Relaxed structures from a DFT study of these cases:
- C on O's site with added H near the interface of amorphous HfO2 on amorphous InGa3Zn2O8
- C on O's site near the interface of amorphous HfO2 on amorphous InGa3Zn2O8

They can include metastable forms and reference structures, such as a clean host or a free molecule. Learned potentials proposed many of the starting structures, and made any amorphous part.

A periodic cell (CGa30HHf40In10O159Zn20, charge -1), relaxed in r2SCAN:
261
Lattice="11 0 0 0 11 0 0 0 25.96" pbc="T T T"
O 6.304 8.421 0.008
Ga 0.912 4.843 0.17
O 0.686 1.329 0.366
Ga 1.838 9.368 0.55
O 4.303 10.985 0.647
O 4.548 5.746 0.736
O 0.508 8.108 0.845
O 10.321 5.834 0.911
O 3.465 8.459 0.904
Zn 4.817 1.875 0.998
In 9.792 2.449 1.094
O 7.755 9.968 1.296
Zn 7.342 0.857 1.704
O 1.863 5.517 1.652
O 7.197 5.854 1.708
Zn 7.101 7.979 1.781
In 9.835 9.797 1.81
O 1.09 10.38 1.939
Ga 1.44 1.291 2.135
O 6.274 2.611 2.126
Zn 5.748 4.56 2.109
Ga 4.527 9.772 2.088
O 3.192 2.022 2.168
Ga 0.533 6.772 2.252
O 9.034 7.762 2.334
O 0.621 3.035 2.36
O 9.383 0.86 2.453
O 8.932 3.734 2.544
In 3.496 6.763 2.467
Ga 8.898 5.624 2.554
Zn 2.653 3.834 2.688
O 5.797 0.05 2.939
O 5.258 8.075 2.853
O 1.734 7.859 3.131
O 4.252 4.887 3.361
O 10.603 5.801 3.532
O 3.373 10.165 3.479
Zn 7.607 2.849 3.637
Zn 4.082 1.001 3.719
Ga 1.53 9.661 3.736
Ga 0.16 4.067 3.865
O 10.323 9.642 3.951
O 1.182 0.759 4.066
O 8.19 6.047 4.314
Ga 6.764 10.655 4.439
In 10.084 0.78 4.508
O 1.892 4.286 4.525
In 9.076 7.955 4.49
Ga 5.477 7.872 4.719
O 7.12 8.893 4.666
O 3.489 6.897 4.835
O 8.002 1.016 4.888
O 10.243 2.951 5
O 6.591 3.598 5.038
Ga 3.454 5.055 5.142
O 3.654 2.044 5.209
Ga 7.239 5.184 5.598
O 1.623 9.286 5.578
O 5.895 6.42 5.728
O 5.81 0.283 5.877
In 1.889 1.321 6.004
Zn 5.044 2.954 6.12
Ga 2.78 8.01 6.107
O 4.586 8.694 6.303
O 9.774 7.911 6.421
O 10.803 0.326 6.559
Ga 7.364 1.179 6.734
Zn 0.034 9.323 6.703
Ga 10.387 3.447 6.773
O 4.009 4.541 6.823
Ga 4.713 10.405 7.03
O 10.578 5.21 7.109
O 3.014 0.047 7.325
O 1.004 2.691 7.299
O 7.966 5.165 7.314
Zn 5.671 7.204 7.442
O 6.234 2.39 7.515
O 9.03 2.359 7.495
Ga 9.121 6.634 7.583
O 8.236 10.761 7.633
O 2.126 7.364 7.688
Ga 9.791 0.717 8.109
O 7.433 7.71 8.096
Zn 0.977 5.836 8.169
O 5.701 10.447 8.548
O 0.525 9.661 8.613
Ga 4.166 4.622 8.748
Ga 7.346 9.448 8.746
In 7.65 3.578 8.825
Ga 2.235 10.326 8.842
O 4.585 6.667 8.926
Zn 1.724 2.621 9.004
O 10.301 6.847 9.12
Zn 5.386 1.577 9.174
O 3.707 2.829 9.153
O 5.904 4.549 9.498
O 2.394 5.414 9.548
Ga 2.902 7.374 9.452
O 3.483 9.181 9.545
O 7.243 1.737 9.739
O 9.051 9.249 9.829
O 1.942 0.742 9.927
Ga 10.863 8.526 9.934
O 9.842 0.754 9.969
H 9.324 10.187 10.004
O 9.217 4.002 10.205
In 6.311 6.51 10.255
O 6.431 8.919 10.435
Ga 9.585 5.807 10.58
Ga 4.854 9.927 10.649
O 1.44 7.76 10.652
O 4.821 0.752 10.845
O 1.161 3.095 10.765
Ga 8.185 1.022 11.032
Zn 0.504 0.387 11.091
In 3.223 1.993 11.249
Ga 1.82 4.798 11.338
C 8.12 6.673 11.406
O 0.034 5.362 11.665
Ga 7.852 8.597 11.748
O 3.467 4.003 11.815
O 0.018 9.517 11.766
O 4.923 6.629 11.911
In 10.187 3.154 11.966
O 8.066 10.475 12.057
O 4.433 9.435 12.374
Ga 1.067 8.056 12.538
O 8.12 2.004 12.583
Ga 4.73 4.987 12.619
O 10.777 1.224 12.663
Zn 7.808 5.287 12.776
O 2.541 0.967 12.933
O 2.043 6.342 12.904
Zn 9.832 10.509 13.057
O 6.293 4.179 13.163
Zn 5.506 8.05 13.158
O 0.981 3.638 13.343
O 10.548 7.416 13.519
O 7.352 8.373 13.572
Zn 3.291 10.283 13.57
O 9.362 4.408 13.654
Hf 0.214 5.49 13.856
Hf 7.219 0.976 14.103
O 2.006 8.667 14.102
Hf 1.238 1.845 14.201
O 4.248 5.184 14.483
Zn 8.888 7.604 14.462
Hf 3.107 6.898 14.705
O 8.755 10.751 14.672
O 5.403 1.95 14.813
O 4.852 7.901 14.99
O 0.472 0.061 15.236
Hf 5.683 3.946 15.155
O 10.53 2.442 15.272
O 6.081 10.547 15.26
O 1.649 5.625 15.351
O 8.012 2.154 15.469
O 3.155 10.595 15.49
O 2.49 2.506 15.615
O 7.288 5.023 15.673
O 10.155 5.759 15.678
Hf 9.174 3.97 15.806
Hf 9.704 0.828 16.073
O 8.043 7.794 16.178
Hf 1.461 9.523 16.159
Hf 4.668 0.637 16.274
Hf 6.225 8.755 16.299
O 2.621 7.657 16.603
O 10.965 8.058 16.709
O 0.134 3.95 17.146
O 5.376 3.994 17.149
Hf 0.729 6.181 17.061
Hf 1.983 3.063 17.4
O 10.146 10.343 17.478
O 5.538 7.213 17.573
O 4.868 9.787 17.599
O 6.093 1.19 17.659
O 8.535 4.276 17.719
Hf 6.901 5.604 17.794
Hf 9.154 8.464 17.78
O 3.607 1.808 17.925
O 9.515 1.813 17.893
O 7.48 9.649 17.889
O 2.191 10.016 17.914
O 2.329 4.963 18.026
Hf 3.697 8.114 18.365
O 1.093 1.623 18.543
O 8.274 6.819 18.726
Hf 5.383 2.803 18.832
Hf 10.107 3.61 18.908
O 10.813 5.745 18.906
O 1.715 7.551 19.047
Hf 10.246 0.412 19.195
Hf 2.791 0.414 19.342
Hf 6.596 10.981 19.254
O 6.217 4.719 19.477
O 10.177 8.409 19.573
O 3.913 6.483 19.674
O 7.049 2.08 19.83
Hf 1.854 5.659 19.929
O 4.761 0.916 20.004
O 3.461 9.433 20.046
O 8.515 10.788 20.098
O 0.896 3.839 20.215
O 0.89 10.743 20.226
O 8.965 4.504 20.32
O 9.993 2.051 20.444
O 4.264 3.432 20.432
Hf 9.511 6.484 20.459
Hf 0.979 8.748 20.555
O 6.257 9.755 20.918
O 2.47 1.564 21.103
Hf 4.805 5.336 21.161
Hf 7.643 3.301 21.302
O 0.451 6.751 21.302
O 8.132 7.687 21.347
Hf 0.672 2.272 21.5
O 2.732 5.587 21.748
Hf 4.478 9.043 21.848
Hf 8.199 9.635 21.809
Hf 4.288 2.004 22.009
O 6.682 4.925 22.022
O 5.364 7.183 22.017
O 10.351 9.439 21.962
O 2.371 8.425 22.105
O 6.287 2.144 22.512
O 9.174 5.731 22.529
O 4.322 10.955 22.521
O 8.76 2.794 22.913
O 4.298 3.966 22.905
Hf 7.284 6.702 22.977
O 0.556 3.469 23.084
Hf 1.706 6.764 23.08
O 0.503 0.932 23.208
O 7.201 8.754 23.46
O 8.747 10.762 23.485
Hf 9.742 4.33 23.827
Hf 10.749 10.153 23.763
O 3.229 1.699 24.003
O 0.43 8.207 23.984
O 4.307 8.908 24.011
Hf 7.154 2.218 24.414
O 3.152 6.35 24.412
O 0.357 5.78 24.482
O 5.837 5.97 24.479
Hf 3.98 10.844 24.552
O 6.127 0.321 24.7
Hf 1.335 2.164 24.659
Hf 4.2 4.483 24.788
O 8.46 6.727 24.78
O 1.952 10.301 24.94
O 8.088 3.975 25.008
Hf 7.553 9.957 25.133
O 5.478 3.005 25.406
Hf 10.243 7.348 25.378
Hf 4.669 7.455 25.377
O 10.729 3.481 25.5
O 2.38 3.816 25.457
O 9.663 9.429 25.488
Zn 7.271 5.504 25.811
O 8.272 1.315 25.875

A periodic cell (CGa30HHf40In10O159Zn20, charge -1), relaxed in r2SCAN:
261
Lattice="11 0 0 0 11 0 0 0 25.96" pbc="T T T"
O 6.28 8.455 0.01
Ga 0.923 4.863 0.145
O 0.701 1.345 0.369
Ga 1.828 9.389 0.538
O 4.301 10.997 0.644
O 4.542 5.764 0.744
O 0.491 8.131 0.841
O 10.319 5.852 0.89
O 3.448 8.473 0.904
Zn 4.818 1.885 0.994
In 9.805 2.466 1.095
O 7.76 9.979 1.285
O 1.853 5.525 1.646
Zn 7.349 0.866 1.699
O 7.191 5.861 1.7
Zn 7.093 7.989 1.764
In 9.83 9.8 1.808
O 1.081 10.388 1.938
Ga 1.437 1.299 2.139
O 6.269 2.619 2.124
Zn 5.732 4.571 2.084
Ga 4.517 9.781 2.085
O 3.189 2.03 2.17
Ga 0.516 6.777 2.24
O 9.014 7.761 2.348
O 9.384 0.869 2.45
O 0.613 3.04 2.371
O 8.923 3.743 2.544
In 3.483 6.766 2.465
Ga 8.88 5.632 2.562
Zn 2.637 3.842 2.683
O 5.79 0.056 2.939
O 5.243 8.08 2.852
O 1.717 7.862 3.129
O 4.243 4.883 3.36
O 10.59 5.806 3.526
O 3.365 10.172 3.482
Zn 7.59 2.864 3.636
Zn 4.077 1.013 3.717
Ga 1.52 9.668 3.725
Ga 0.143 4.072 3.875
O 10.295 9.641 3.959
O 1.169 0.76 4.063
O 8.171 6.034 4.33
Ga 6.742 10.661 4.448
In 10.066 0.782 4.508
O 1.879 4.284 4.529
In 9.042 7.954 4.497
Ga 5.458 7.872 4.716
O 7.092 8.897 4.682
O 3.469 6.884 4.83
O 7.985 1.016 4.89
O 10.216 2.952 5
O 6.577 3.581 5.058
Ga 3.449 5.037 5.142
O 3.647 2.048 5.217
Ga 7.209 5.175 5.615
O 1.582 9.287 5.569
O 5.875 6.425 5.734
O 5.8 0.277 5.899
In 1.869 1.331 5.993
Zn 5.038 2.936 6.147
Ga 2.731 8 6.074
O 4.537 8.685 6.306
O 9.693 7.909 6.452
O 10.782 0.339 6.557
Ga 7.382 1.177 6.743
Zn 10.972 9.327 6.663
Ga 10.345 3.414 6.782
O 4.014 4.546 6.835
Ga 4.688 10.397 7.036
O 10.519 5.188 7.11
O 2.984 0.046 7.318
O 0.999 2.718 7.279
O 7.922 5.123 7.335
Zn 5.556 7.197 7.439
O 9.009 2.314 7.519
O 6.223 2.359 7.546
Ga 9.082 6.585 7.592
O 2.036 7.349 7.641
O 8.237 10.727 7.617
Ga 9.791 0.641 8.171
Zn 0.891 5.813 8.193
O 7.332 7.633 8.159
O 0.414 9.723 8.594
O 5.683 10.402 8.556
Ga 7.37 9.427 8.736
Ga 4.148 4.615 8.762
Ga 2.159 10.325 8.81
In 7.63 3.517 8.865
Zn 1.703 2.597 8.985
O 4.515 6.663 8.977
O 10.209 6.839 9.148
Zn 5.382 1.52 9.19
O 3.696 2.817 9.158
Ga 2.78 7.379 9.383
O 5.899 4.572 9.506
O 2.327 5.415 9.534
O 3.412 9.166 9.492
O 7.226 1.663 9.783
O 1.909 0.724 9.925
Ga 10.699 8.618 9.926
O 8.911 9.224 9.895
O 9.875 0.92 10.001
In 6.382 6.539 10.155
O 9.125 4.067 10.262
O 6.357 8.857 10.429
O 1.334 7.816 10.597
Ga 4.801 9.883 10.589
O 1.126 3.079 10.737
Ga 9.528 5.856 10.658
O 4.772 0.692 10.848
Ga 8.228 0.87 11.008
Zn 0.453 0.359 11.08
In 3.191 1.966 11.229
Ga 1.775 4.764 11.309
Ga 7.987 8.656 11.479
C 8.044 6.708 11.553
O 3.462 4.01 11.742
O 0.02 5.372 11.655
O 10.947 9.518 11.794
In 10.13 3.092 11.928
H 4.073 7.072 11.864
O 4.928 6.631 12.001
O 7.967 10.397 12.18
O 4.347 9.277 12.311
O 8.153 1.922 12.543
Ga 1.013 8.047 12.51
O 10.79 1.204 12.682
Ga 4.686 4.896 12.674
O 2.106 6.368 12.831
O 2.579 0.941 12.932
Zn 7.79 5.292 12.895
O 6.27 4.151 13.14
Zn 9.838 10.485 13.123
O 1.018 3.625 13.284
Zn 5.697 8.327 13.251
O 10.539 7.366 13.502
O 9.382 4.361 13.633
Zn 3.265 10.223 13.559
Hf 0.23 5.449 13.816
Hf 7.241 0.97 14.104
O 1.954 8.662 14.089
Hf 1.259 1.836 14.179
O 7.284 8.207 14.233
O 4.255 5.189 14.494
Hf 3.097 6.93 14.701
Zn 8.967 7.365 14.674
O 8.761 10.732 14.714
O 5.439 1.942 14.831
O 4.755 7.987 14.974
O 0.486 0.051 15.199
Hf 5.69 3.926 15.19
O 6.083 10.517 15.18
O 10.57 2.429 15.271
O 1.643 5.625 15.313
O 8.057 2.142 15.466
O 3.147 10.587 15.479
O 2.491 2.551 15.58
O 7.336 4.967 15.602
O 10.149 5.75 15.624
Hf 9.202 3.929 15.809
Hf 9.742 0.814 16.079
Hf 6.379 8.652 16.155
Hf 1.435 9.53 16.179
Hf 4.716 0.549 16.278
O 8.068 7.437 16.477
O 2.589 7.654 16.601
O 10.933 8.03 16.698
Hf 0.743 6.165 17.043
O 0.157 3.972 17.129
O 5.418 4.063 17.155
Hf 2.026 3.073 17.378
O 5.552 7.241 17.501
O 10.268 10.331 17.467
O 6.153 1.236 17.611
O 4.953 9.847 17.632
O 8.584 4.324 17.715
O 7.565 9.675 17.72
Hf 6.998 5.697 17.76
O 3.653 1.831 17.889
O 9.551 1.822 17.883
Hf 9.194 8.445 17.857
O 2.252 10.012 17.898
O 2.349 4.984 18.002
Hf 3.741 8.146 18.326
O 1.138 1.632 18.509
Hf 5.444 2.831 18.808
Hf 10.152 3.626 18.912
O 10.834 5.766 18.905
O 8.266 6.846 18.907
O 1.755 7.576 19.05
Hf 6.601 10.953 19.15
Hf 10.289 0.417 19.186
Hf 2.845 0.43 19.312
O 6.284 4.748 19.469
O 3.963 6.51 19.633
O 10.228 8.408 19.606
O 7.089 2.087 19.812
Hf 1.895 5.685 19.911
O 4.807 0.924 19.961
O 3.495 9.445 20.038
O 8.535 10.746 20.006
O 0.941 3.851 20.196
O 0.942 10.759 20.201
O 10.053 2.043 20.431
O 4.325 3.445 20.416
O 9.039 4.494 20.363
Hf 9.547 6.487 20.517
Hf 1.035 8.772 20.557
O 6.284 9.755 20.852
O 2.521 1.573 21.08
Hf 4.859 5.363 21.117
Hf 7.643 3.328 21.28
O 0.501 6.759 21.308
O 8.207 7.729 21.419
Hf 0.726 2.279 21.484
O 2.785 5.62 21.722
Hf 4.522 9.065 21.833
Hf 8.206 9.679 21.788
O 10.379 9.5 21.944
Hf 4.329 2.021 21.994
O 6.713 4.962 22.027
O 5.394 7.202 22
O 2.409 8.447 22.107
O 6.318 2.16 22.508
O 4.38 10.972 22.515
O 9.194 5.763 22.583
O 8.78 2.798 22.885
O 4.322 3.972 22.89
Hf 7.287 6.744 22.996
O 0.607 3.478 23.069
Hf 1.736 6.783 23.066
O 0.528 0.954 23.197
O 7.14 8.82 23.425
O 8.754 10.782 23.475
Hf 9.784 4.303 23.794
Hf 10.764 10.177 23.752
O 3.256 1.708 23.991
O 0.448 8.227 23.965
O 4.303 8.918 24.008
Hf 7.173 2.245 24.413
O 3.164 6.351 24.409
O 0.372 5.797 24.468
O 5.841 5.991 24.488
Hf 4.004 10.854 24.545
O 6.145 0.348 24.715
Hf 1.365 2.166 24.659
Hf 4.218 4.494 24.767
O 8.418 6.861 24.812
O 1.957 10.331 24.933
O 8.114 4.015 24.976
Hf 7.559 9.962 25.115
O 5.5 3.029 25.407
O 2.398 3.827 25.449
Hf 10.251 7.366 25.354
Hf 4.66 7.469 25.383
O 10.749 3.488 25.488
O 9.676 9.458 25.476
Zn 7.303 5.533 25.8
O 8.289 1.356 25.877

A periodic cell (CGa30HHf40In10O159Zn20, charge +5), relaxed in r2SCAN:
261
Lattice="11 0 0 0 11 0 0 0 25.96" pbc="T T T"
O 6.378 8.354 0
Ga 0.906 4.873 0.217
O 0.63 1.374 0.413
Ga 1.887 9.342 0.543
O 4.433 10.919 0.64
O 4.591 5.698 0.754
O 0.605 8.05 0.818
Zn 4.913 1.817 0.931
O 3.519 8.433 0.905
In 9.678 2.445 0.977
O 10.331 5.829 0.966
O 7.769 9.919 1.347
O 1.901 5.611 1.652
O 7.272 5.844 1.714
Zn 7.358 0.808 1.756
Zn 7.193 7.939 1.765
In 9.865 9.818 1.818
O 1.101 10.368 1.915
O 3.256 1.955 2.026
Zn 5.795 4.546 2.032
Ga 1.467 1.325 2.1
Ga 4.615 9.753 2.088
O 6.285 2.611 2.174
Zn 2.782 3.841 2.18
Ga 0.558 6.835 2.294
O 9.167 7.785 2.324
O 9.42 0.874 2.421
In 3.547 6.799 2.426
O 0.893 3.167 2.478
O 9.001 3.69 2.523
Ga 9.004 5.569 2.506
O 5.371 8.085 2.812
O 5.864 0.058 2.984
O 1.772 7.88 3.233
O 4.186 4.754 3.261
O 3.443 10.195 3.457
Zn 4.168 1.064 3.593
Zn 7.635 2.908 3.615
O 10.674 5.819 3.577
Ga 1.599 9.725 3.68
Ga 0.377 4.158 3.948
O 1.225 0.793 3.997
O 10.356 9.663 4.032
O 8.248 6.052 4.253
In 10.134 0.827 4.426
In 9.129 7.943 4.47
Ga 6.821 10.655 4.472
O 3.746 6.881 4.683
Ga 5.592 7.859 4.66
O 7.203 8.909 4.738
O 8.075 1.018 4.895
O 3.719 2.202 5.038
O 10.355 2.994 4.984
Ga 3.593 4.99 5.005
O 1.778 4.662 5.148
O 6.818 3.563 5.213
O 1.75 9.423 5.55
Ga 7.35 5.255 5.584
In 1.993 1.41 5.844
O 6.059 6.509 5.798
Ga 2.867 8.039 5.801
O 5.889 0.321 5.937
Zn 5.145 2.895 6.066
O 4.636 8.742 6.247
O 10.893 0.303 6.479
O 9.783 7.872 6.48
Zn 0.073 9.285 6.484
Ga 7.446 1.289 6.66
O 4.137 4.516 6.72
Ga 10.425 3.419 6.75
Zn 1.611 5.284 7.037
Ga 4.726 10.428 7.003
O 3.083 0.226 7.249
O 1.071 2.678 7.226
O 8.08 5.364 7.331
O 2.108 7.208 7.256
O 10.724 5.081 7.436
Zn 5.798 7.425 7.415
O 9.033 2.412 7.505
O 6.26 2.35 7.59
Ga 9.536 6.495 7.635
O 8.265 10.879 7.708
Ga 9.932 0.722 7.954
In 7.558 3.784 8.595
Ga 4.206 4.535 8.603
O 0.488 9.547 8.556
Ga 2.13 10.425 8.591
O 7.286 7.883 8.652
O 5.626 10.397 8.651
O 4.657 6.746 8.805
Ga 7.353 9.703 8.818
Zn 1.787 2.491 8.915
Ga 2.927 7.247 8.923
O 2.455 5.238 8.992
O 3.776 2.747 9.112
Zn 5.444 1.555 9.241
O 3.29 9.132 9.18
O 5.847 4.617 9.425
O 9.997 7.075 9.424
O 10.176 1.026 9.735
Ga 0.339 8.248 9.813
O 1.98 0.694 9.881
O 7.192 2.287 10.046
In 6.33 6.558 10.128
Ga 4.487 9.866 10.397
Ga 8.527 1.172 10.513
O 8.183 5.026 10.527
O 1.797 7.291 10.48
O 8.074 10.372 10.484
O 1.185 3.199 10.625
O 4.696 0.632 10.811
Ga 1.822 5.026 10.772
Zn 0.556 0.344 11.041
Ga 9.544 6.134 11.003
O 5.897 8.735 11.003
In 3.291 2.196 11.172
O 3.402 4.312 11.501
O 0.142 5.369 11.635
O 0.464 9.198 11.578
Zn 7.343 3.575 11.693
Ga 7.144 9.719 11.906
O 5.582 6.355 12.028
O 8.758 2.143 12.077
In 10.685 3.142 12.107
O 3.563 9.189 12.086
H 10.735 9.256 12.214
Ga 2.039 8.156 12.4
C 9.179 7.489 12.49
Ga 4.679 4.895 12.628
O 8.329 8.438 12.649
O 0.057 1.016 12.718
Zn 5.142 8.023 12.831
O 2.773 1.269 12.889
O 5.964 3.598 12.944
O 2.277 6.406 13.01
O 6.202 10.777 13.014
Zn 3.832 10.699 13.316
O 9.946 7.237 13.474
Zn 9.328 1.114 13.616
O 1.165 3.498 13.648
O 9.655 4.355 13.609
Hf 0.519 5.367 13.889
O 1.955 8.461 14.321
Hf 1.415 1.478 14.369
O 4.426 5.18 14.461
Hf 6.55 0.763 14.703
O 5.029 7.998 14.725
O 8.412 10.925 14.838
Hf 3.304 6.865 14.92
Zn 8.653 6.659 15.023
O 2.877 10.862 15.015
O 4.969 1.978 15.064
O 7.594 2.54 15.098
Hf 5.908 3.861 15.112
O 10.27 2.089 15.156
O 0.34 10.867 15.327
O 7.428 5.197 15.434
O 1.783 5.603 15.462
Hf 9.222 3.836 15.646
O 10.273 5.713 15.618
O 5.479 10.469 15.718
O 2.351 2.231 15.98
O 8.022 8.03 16.078
Hf 1.576 9.463 16.092
Hf 9.66 0.503 16.317
Hf 3.992 0.848 16.524
Hf 6.186 8.735 16.545
O 2.813 7.765 16.703
O 0.033 8.05 16.706
O 0.024 3.8 17.041
O 5.583 3.924 17.091
Hf 0.731 6.174 17.129
O 5.458 6.995 17.365
O 8.476 4.202 17.534
O 2.664 10.48 17.573
O 5.754 1.094 17.673
Hf 1.803 3.079 17.694
O 7.678 9.878 17.701
O 10.38 10.257 17.705
Hf 6.868 5.519 17.844
Hf 9.219 8.469 17.792
O 9.382 1.679 17.918
O 2.265 5.012 18.065
O 3.478 2.019 18.233
O 5.235 9.376 18.29
O 8.226 6.858 18.61
Hf 3.762 7.945 18.554
O 0.925 1.585 18.708
Hf 9.936 3.564 18.848
O 10.714 5.686 18.833
Hf 5.369 2.803 18.877
O 1.683 7.523 19.032
Hf 6.458 10.878 19.278
Hf 10.167 0.385 19.387
Hf 2.726 0.418 19.522
O 6.113 4.757 19.48
O 10.159 8.331 19.596
O 7.008 2.043 19.8
O 3.89 6.4 19.767
Hf 1.799 5.633 20.005
O 4.694 0.855 20.106
O 0.849 3.801 20.075
O 3.246 9.389 20.086
O 8.414 10.714 20.135
O 8.783 4.507 20.158
O 0.874 10.659 20.239
Hf 9.467 6.449 20.434
O 9.851 2.107 20.528
O 4.289 3.389 20.509
Hf 0.977 8.685 20.626
O 6.199 9.732 21.037
O 2.389 1.636 21.194
Hf 7.695 3.19 21.338
Hf 4.802 5.251 21.279
O 0.429 6.686 21.293
O 8.08 7.634 21.308
Hf 0.597 2.37 21.567
O 2.684 5.499 21.795
Hf 4.419 8.997 21.909
Hf 8.15 9.579 21.858
O 6.701 4.828 22.034
O 10.327 9.44 21.955
Hf 4.277 1.973 22.064
O 5.357 7.135 22.069
O 2.353 8.337 22.166
O 9.19 5.622 22.397
O 6.297 2.091 22.502
O 4.187 10.917 22.533
Hf 7.31 6.619 22.948
O 8.756 2.815 23.012
O 4.307 3.942 22.953
O 0.567 3.549 23.124
Hf 1.694 6.688 23.143
O 0.462 0.972 23.236
O 8.731 10.754 23.499
O 7.348 8.624 23.551
Hf 10.72 10.157 23.76
Hf 9.679 4.42 23.941
O 0.385 8.188 23.976
O 4.345 8.889 24.025
O 3.242 1.72 24.078
Hf 7.174 2.141 24.409
O 3.182 6.311 24.432
O 0.372 5.79 24.549
O 5.885 5.907 24.498
O 6.121 0.277 24.628
Hf 3.973 10.835 24.57
Hf 1.329 2.179 24.69
O 8.616 6.376 24.689
Hf 4.215 4.443 24.837
O 1.958 10.316 24.963
O 8.163 3.797 25.229
Hf 7.555 9.952 25.177
O 5.526 2.978 25.409
Hf 4.733 7.427 25.358
Hf 10.24 7.366 25.412
O 10.768 3.499 25.519
O 9.663 9.401 25.511
O 2.41 3.8 25.613
Zn 7.282 5.401 25.825
O 8.229 1.159 25.883
